First-principles data

According to PET-OMat-S (machine-learned potential), ScYN2 [C2/m, #12] has a shear modulus (Hill average) of 126.3 GPa and a Young's modulus (Hill average) of 302.9 GPa. At the Tersoff (force field) level, hexagonal-diamond Ge [P63/mmc, #194] shows a shear modulus (Hill average) of 58.08 GPa, a Young's modulus (Hill average) of 138.8 GPa, an elastic constant C11 of 156.7 GPa, an elastic constant C12 of 39.39 GPa, an elastic constant C13 of 31.25 GPa and an elastic constant C33 of 164.9 GPa. Experiment gives Ge (Fd-3m) a shear modulus of 56.4 GPa (treated as isotropic solid) and a Young's modulus of 128 GPa.